Simulation summary

Crystal & System & Functional & Remark & Adsorption energy for molecular (undissociated) adsorption, negative if favorable [eV] \\
\hline
a-SiO2 with a surface OH coverage of 4.1 per nm² & WCl5 adsorbed on a full inhibitor layer of acetic acid (bound by AcOH + OH* → C2H3O2* + H2O; 3.4 per nm²), 1.45 nm² surface unit cell & r2SCAN+rVV10 & not checked against measurements; one patch of a glass that a learned potential made; the slab has a lower form & -1.30 \\